Simulation summary

With r²SCAN+rVV10, we obtain for a surface Si atom (bonded to 4 N; 1.6 Å below the surface's top heavy atom; one of 9 alike) of β-Si3N4(0001) with 6.0 Si-H and 6.0 NH per nm² a smallest bonded Si–N distance of 1.72 angstrom and a largest bonded Si–N distance of 1.74 angstrom.